Within PBEsol+DMFT, LiLu₂RuO₆ in #12 (in the LiLa₂RuO₆ lattice) is found to have a largest lasting magnetic moment of any d shell in the paramagnetic regime of 2.367 μB and a largest instantaneous d-shell moment m_inst of 2.680 μB.
Within PBEsol+DMFT, AuCu₂GaS₄ in #121 ((001) biaxial strain, ε∥ = +2%, ε⊥ = 0) is found to have a largest lasting magnetic moment of any d shell in the paramagnetic regime of 0.018 μB, a largest instantaneous d-shell moment m_inst of 0.410 μB and a QP mass enhancement of 1.006.
Within PBEsol+DMFT, CoAu₂CuIn₂ in #156 is found to have a largest lasting magnetic moment of any d shell in the paramagnetic regime of 0.631 μB, a largest instantaneous d-shell moment m_inst of 1.480 μB and a QP mass enhancement of 1.727.
Within PBEsol+DMFT, CrCoPt₂ in #123 (biaxially strained by +1.5% in the (001) plane) is found to have a largest lasting magnetic moment of any d shell in the paramagnetic regime of 2.991 μB and a largest instantaneous d-shell moment m_inst of 3.392 μB.
Mn₆S₃SeTe₂ in #8 (in the Zn₆S₃SeTe₂ lattice) was studied in PBEsol+DMFT (remark: doubtful: the cells may differ in a second way, such as a distortion that only some of them made, so their differences needn't come from the stated change), where its largest lasting magnetic moment of any d shell in the paramagnetic regime equals 4.317 μB and its largest instantaneous d-shell moment m_inst equals 4.376 μB.
Mn₃WO₆ in #148 (-1.5% strain along [112̄0], no Poisson relaxation) was studied in PBEsol+DMFT (remark: not the ground state), where its largest lasting magnetic moment of any d shell in the paramagnetic regime equals 4.819 μB and its largest instantaneous d-shell moment m_inst equals 4.837 μB.
Within PBEsol+DMFT, Y₃PdLi₂ in #123 is found to have a largest lasting magnetic moment of any d shell in the paramagnetic regime of 0.006 μB, a largest instantaneous d-shell moment m_inst of 0.757 μB and a QP mass enhancement of 1.002.
Ti₂VPtN in #123 (biaxially strained by -1.5% in the (110) plane) was studied in PBEsol+DMFT, where its largest lasting magnetic moment of any d shell in the paramagnetic regime equals 0.612 μB, its largest instantaneous d-shell moment m_inst equals 1.935 μB and its QP mass enhancement equals 1.523.
Within PBEsol+DMFT, ruthenia in #12 is found to have a largest lasting magnetic moment of any d shell in the paramagnetic regime of 0.647 μB, a largest instantaneous d-shell moment m_inst of 1.724 μB and a QP mass enhancement of 1.604.
Fe2Pt2Ni3 in Cmmm (-0.5% uniaxial strain along [100]) was studied in PBEsol+DMFT, where its largest lasting magnetic moment of any d shell in the paramagnetic regime equals 2.204 μB and its largest instantaneous d-shell moment m_inst equals 2.579 μB.
Within PBEsol+DMFT, Ti₃TaIn₂C₂ in #156 is found to have a largest lasting magnetic moment of any d shell in the paramagnetic regime of 0.076 μB, a largest instantaneous d-shell moment m_inst of 1.561 μB and a QP mass enhancement of 1.090.
Within PBEsol+DMFT, Ti₃MoAl₂ in #65 is found to have a largest lasting magnetic moment of any d shell in the paramagnetic regime of 0.089 μB, a largest instantaneous d-shell moment m_inst of 1.706 μB and a QP mass enhancement of 1.163.
Fe3Pd2Ni in Imma was studied in PBEsol+DMFT, where its largest lasting magnetic moment of any d shell in the paramagnetic regime equals 2.601 μB and its largest instantaneous d-shell moment m_inst equals 2.798 μB.
ordered Mo₀.₅W₀.₅N₂ in #187 was studied in PBEsol+DMFT, where its largest lasting magnetic moment of any d shell in the paramagnetic regime equals 0.000 μB and its largest instantaneous d-shell moment m_inst equals 1.658 μB.
Within PBEsol+DMFT, TaPd in #129 (biaxially strained by +1.5% in the (001) plane) is found to have a largest lasting magnetic moment of any d shell in the paramagnetic regime of 0.003 μB, a largest instantaneous d-shell moment m_inst of 0.821 μB and a QP mass enhancement of 1.009.
Within PBEsol+DMFT, SrFeCr₂O₈ in #164 (-2% [112̄0] uniaxial strain) is found to have a largest lasting magnetic moment of any d shell in the paramagnetic regime of 4.568 μB and a largest instantaneous d-shell moment m_inst of 4.619 μB.